Calculated properties

| crystal | space group | case | functional | remark | result |
|---|---|---|---|---|---|
| diamond-cubic Ge | Fd-3m | Al on Ge's site next to interstitial Li, at the measured lattice, charge 0, C3v symmetry, local vibrational mode: the 2nd highest of 4, 2-fold degenerate | DFT-r2SCAN | - | fractional contribution of the defect's lithium atom to the kinetic energy of the mode 0.72; fractional contribution of the defect's aluminum atom to the kinetic energy of the mode 0.08; fraction of the mode's kinetic energy on a Ge atom 2.55 Å from the defect's Li atom (largest fraction among 3 such atoms) 0.04; 2nd highest kinetic energy distribution (KED) fraction among the 3 germanium atoms 2.55 Å from the defect's lithium 0.04; 3rd highest kinetic energy distribution (KED) fraction among the 3 germanium atoms 2.55 Å from the defect's lithium 0.04 |
| hexagonal La2O3 | P-3m1 | yttrium–aluminum defect pair (Y(La)–Al(La)), charge -1, spin 1/2, about Cs symmetry, nucleus: La with 7 O at 2.37 to 2.82 Å, 5.21 Å from the atom with the most spin | r²SCAN on HSE06 geometries | the isotropic part lacks core polarization | isotropic part of the ¹³⁹La hyperfine tensor -7.86 MHz; lanthanum-139 axial hyperfine parameter b (with A∥ = a + 2b) 3.81 MHz |
| gaseous Cu(allyl)2 | - | name: bis(allyl)copper | binary-encounter-Bethe (BEB) theory on G0W0 levels//ωB97X-D3(BJ) | not checked against measurements | peak value of the total electron ionisation cross-section Q_ion 20.2 Å²; peak position of the electron-impact ionization cross section 79 eV |
| diamond cubic Si | Fd-3m | tellurium–carbon defect pair (Te(Si)–C(Si)), charge +1, spin 1/2, about C3v symmetry, nucleus: Si with 4 Si at 2.35 to 2.36 Å, 5.51 Å from the atom with the most spin, mean of 3 alike | r²SCAN on HSE06 geometries | sensitive to the k-mesh; the isotropic part lacks core polarization | A_iso(²⁹Si) -11.9 MHz; ²⁹Si anisotropic HFCC A_aniso (A∥ = A_iso + 2A_aniso) -1.72 MHz |
| C | Fd-3m | B on C's site next to Si on C's site, charge 0, spin 1/2, about C3v symmetry, nucleus: C with 4 C at 1.53 to 1.54 Å, 3.71 Å from the atom with the most spin, mean of 3 alike | DFT-HSE06 | - | smallest-magnitude principal value of the ¹³C hyperfine tensor 6.30 MHz; intermediate-magnitude principal value of the ¹³C hyperfine tensor 6.42 MHz; largest-magnitude principal component of the carbon-13 HFC tensor 12.0 MHz; core-polarization correction to the ¹³C Fermi-contact hyperfine coupling -1.53 MHz |
| Be+Sn co-substituted GaN in the zinc blende structure (cation site fractions: Be 25%, Sn 25%) | - | σ = 0, single SQS configuration, Ga24Be12Sn12N48 | DFT-PBEsol | not checked against measurements | E − Ewz 12.1 meV per formula unit |
| monoclinic HfO2 | P2_1/c | boron replacing hafnium (B(Hf)), charge state +3, B relaxed off-center, resembling an interstitial–vacancy pair | DFT-r2SCAN | - | closest B···O contact distance among O atoms adjacent to B or to its site before relaxation 1.38 Å; B–O stretching force constant for the nearest O among the neighbors of B and of its initial site 21.2 eV/Å²; 2nd shortest B–O distance, counting neighbors of B and of its unrelaxed position 1.41 Å; longitudinal force constant between B and the 2nd nearest of the O atoms neighboring it or its starting site 18.0 eV/Å²; distance r(B–O) to the 3rd nearest of the O atoms adjacent to B or to its site before relaxation 1.43 Å; B–O stretching force constant for the 3rd nearest O among the neighbors of B and of its initial site 13.9 eV/Å² |
| Os2Al3 | I4/mmm | free-standing 0.22 nm thick (110) film, 1 atomic layer, 300 K, current along [1-1-1] | PBEsol on rescaled r²SCAN geometries | not checked against measurements | ballistic conductance per unit width at E − EF = -0.2 eV 2.19 G₀/nm; ballistic conductance per unit width at E − EF = -0.1 eV 2.36 G₀/nm; ballistic conductance per unit width at E − EF = +0.1 eV 2.53 G₀/nm; ballistic conductance per unit width at E − EF = +0.2 eV 1.99 G₀/nm |
| a single Zn adatom on two layers of pseudomorphic Zn on Cu(100) | - | - | DFT-PBEsol | the same calculation in r2SCAN+rVV10 missed its lab check on metal adatoms; the adatom is metastable, as it's lower once it enters or rearranges the surface; the adatom is partly embedded, or the surface buckles under it; the added element's arrangement is assumed | atomic adsorption energy with respect to the isolated atom (negative means binding) -1.356 eV |
| HF attack on the Hf-O bond of the cluster Hf(OH)3-OZr(OH)3 representing doped or mixed HfO2, aqueous phase | - | with 3 more explicit water molecules and 1 mol dm⁻³ etchant, entering group attaches to the metal first, not the most favourable route found | LC-ωPBE-D3(BJ)/SMD//B3LYP-D4 | this method missed its lab check; the metal has fewer neighbors than in many solids, so may react far more easily than its film; the metal may hold too few waters; ωB97M-V's barriers on metals are below measured ones; forms with a further bridge, which can be much lower, were left out | free energy of activation ΔG_act (25 °C, max. rise from reactants or any prior minimum) 51.9 kJ/mol |
| Ni2Si | Pnma | B migration by the interstitial mechanism, in the slowest direction, along [100] | r²SCAN + harmonic transition-state theory | not checked against measurements; most of the impurity would be trapped at vacancies, so a measured diffusivity would be lower; reaching this path from the most stable site may cost more | common logarithm of the diffusion constant in m² s⁻¹ at 100 °C -19.6; common logarithm of the diffusion constant in m² s⁻¹ at 400 °C -13.6; common logarithm of the diffusion constant in m² s⁻¹ at 800 °C -10.8; diffusion activation energy Q (from the slope of the Arrhenius plot at 400 °C) 1.00 eV; log₁₀[D₀/(m² s⁻¹)] at 400 °C -6.1 |
| clean Pt(111) | - | reaction MoF6 → MoF5* + F* (dissociative adsorption), cell cross-section 1.07 nm² parallel to the surface | r²SCAN+rVV10 | this method missed its lab check on barriers; a structure isn't fully relaxed; its electronic state is in doubt; no saddle was found | activation barrier relative to the adsorbed state 0.78 eV; overall activation energy, largest rise from any state to a later one 0.78 eV |
| reaction Ru(dmpd)2* → Ru(CH3C(CH)CHC(CH2)CH3)(dmpd)* + H* on Ru(0001) | - | dmpd: 2,4-dimethylpentadienyl | r²SCAN+rVV10//rev-vdW-DF2 | the same calculation in rev-vdW-DF2 missed its lab check | activation barrier relative to the adsorbed reactant 0.25 eV; transition-state energy relative to the gas-phase reactant -1.71 eV |
| In-Ga-Zn oxide (amorphous, 2:1:2 metal atomic ratio) | - | O atom (neighbours Ga at 1.85 Å (which has 4 O), Zn at 2.04 Å (4 O), In at 2.07 Å (5 O); 1.38 Å from the defect) at an O vacancy (charge +2; the missing O was bonded to 2 In and 1 Ga; nearest metals Ga at 2.0 Å, In at 2.4 Å, In at 2.4 Å, Zn at 3.1 Å and Ga at 3.3 Å) | r²SCAN with a full core hole | such values missed their lab check; a learned potential made the glass | O K-edge absorption onset shift relative to the same atom without the defect -0.12 eV; defect-induced shift of the same atom's O K-edge absorption centroid 0.54 eV |
| F-43m InSb host with calcium incorporated at 3.12% of the indium lattice positions (4.5×10²⁰ cm⁻³) | - | without spin-orbit coupling, r2SCAN+rVV10 cell size and shape kept as before doping, periodically spaced neutral dopants | DFT-r2SCAN | the same calculation in HSE06 missed its lab check | rigid-band blue shift of the absorption edge of the undoped host at the same hole density 0.404 eV; plasma effective mass of holes (undoped host, rigid bands, same carrier density) 0.375 m_0; rigid-band unscreened plasma energy of the pristine host at equal hole density 1.29 eV |
| elementary step CH2CH* + * → CH2* + CH* on Ir(100) | - | - | optB88-vdW//rev-vdW-DF2 | the same calculation in rev-vdW-DF2 missed its lab check | activation barrier relative to the adsorbed reactant 0.79 eV |
| loss of the acetylacetonate ligand from Al(acac)Cl2* giving AlCl2* + acac* on Al-terminated Ni2Al3(10-11) | - | acac: acetylacetonate | rev-vdW-DF2 | this method missed its lab check; DFT didn't follow the whole path | activation barrier relative to the adsorbed reactant 1.26 eV; transition-state energy relative to the gas-phase reactant -1.59 eV |
| O-adsorbed Ta(110) (θ = 3.3 O/nm², initially adsorbate-free surface) | - | simulation cell with a 0.92 nm² cross-section parallel to the surface | r²SCAN+rVV10 | from a provisional projection | mean ICOHP of the intact Ta–Ta back bonds before modification, for surface Ta bonded to 1 O of the added atoms -2.38 eV; avg. ICOHP (Ta–Ta back bonds, intact), after modification, surface Ta bound to 1 added O -2.15 eV |
| substrate-free Hf0.5Zr0.5O2 film 2 cation layers thick, cut parallel to the (001) plane of the antipolar Pbca crystal | - | hkl relative to a 10.0 Å × 5.2 Å × 5.1 Å cell, alternating Hf and Zr cation planes, unpassivated | r²SCAN on r²SCAN+rVV10 geometries | not checked against measurements; the film left that phase as it relaxed, and what it became depends on the search | surface excess energy per unit area relative to the parent crystal, averaged over both sides 1.272 J m⁻²; energy measured from that of the bulk P21/c monoclinic structure 1083.6 meV per cation; magnitude of the vacuum-level step across the film 0.00 eV |
| F_O in amorphous In-Zn oxide (In:Zn = 1:5) | - | averaged over sites, EF = CBM, ½F2 and ½O2 references | HISS | a learned potential made the glass; not checked against measurements | formation energy of the defect in the +1 charge state -0.98 eV |
| Hf | P6_3/mmc | manganese hopping between interstitial positions | PBEsol on r²SCAN geometries | the same calculation in r2SCAN missed its lab check | E_saddle,max − E_sub 1.09 eV |
| zinc-blende InP | F-43m | iridium replacing indium (Ir(In)), charge +2, atom: P with 1 Ir at 2.27 Å and 3 In at 2.66 Å, 2.3 Å from the defect | HSE06 ΔSCF on r²SCAN geometries | such values missed their lab check, which had only other elements; one k-point can split like atoms by about 0.3 eV | P 2p BE shift vs. pristine crystal 1.12 eV |
| bare monoclinic ZrO2(-111) | - | Si atom (in C3H9Si; bonded to 3 C, and to O of the surface) of reacted SiMe3(OMe) (split into C3H9Si (on O) and CH3O (on Zr)), coverage 0.75 per nm² | r²SCAN+rVV10 | other products may be lower | shortest Si-C bond distance 1.86 Å; maximum Si–C bond length 1.87 Å; Si(adsorbate)-O(surface) bond distance 1.65 Å; vertical offset Δz from the highest non-H atom of the pre-adsorption surface 1.7 Å |
| the gas-phase protolysis Ti(CH3)2Cp2 + HCl → Ti(CH3)2CpCl + CpH | - | - | ωB97X-D3(BJ) | - | length of the newly formed Ti–Cl bond in the first product 2.23 Å; Mayer's bond order for the new titanium-chlorine bond in the first-listed product 1.08; Hirshfeld atomic charge of titanium in product 1 0.40 e; length of the newly formed H–C bond in the second product 1.11 Å; Mayer bond order between the newly bonded H and C atoms in the second product 0.92 |